DFT results

Calculations on a gold substitutional on silicon (AuSi) in 4H-silicon carbide (4H polytype, charge +1, spin 1, on the hexagonal site of Si, about Cs symmetry, nucleus: C with 3 Si at 1.86 Å and 1 Au at 2.12 Å, 3.47 Å from the atom with the most spin) with r²SCAN on HSE06 geometries (remark: the ground state is unsure) yield an atomic spin population (Voronoi partitioning) of 0.372 electrons. Calculations on the titanium-carbon pair (TiHf–CO) in monoclinic hafnium oxide (space group P2_1/c) (charge +1, spin 1/2, on the O site with 3 Hf at a mean 2.08 Å, about C1 symmetry, nucleus: Hf with 6 O at 2.04 to 2.24 Å and 1 C at 2.36 Å, 2.36 Å from the atom with the most spin) with PBEsol on HSE06 geometries (remark: this charge is never the stable one) yield an atomic spin population (Voronoi partitioning) of 0.012 electrons. Calculations on the sodium-zinc pair (Na_i–Zn_Si) in silicon-I (charge 0, spin 1/2, about Cs symmetry, nucleus: Si with 3 Si at 2.33 to 2.40 Å, 1 Zn at 2.45 Å and 1 Na at 2.73 Å, 4.02 Å from the atom with the most spin, mean of 2 alike) with r²SCAN on HSE06 geometries (remark: probably depends on the cell's size) yield an atomic spin population (Voronoi partitioning) of 0.027 electrons. Calculations on the titanium-gallium pair (TiHf–GaHf) in HZO (HfZrO4) (space group Pc) (polar orthorhombic phase, Hf and Zr in alternate (001) planes, charge 0, spin 1/2, about C1 symmetry, nucleus: Ti with 7 O at 1.85 to 2.38 Å, part of the defect, 1.85 Å from the atom with the most spin) with DD-PBE0 on HSE06 geometries (remark: a lower, rearranged state exists) yield an atomic spin population (Voronoi partitioning) of -0.033 electrons.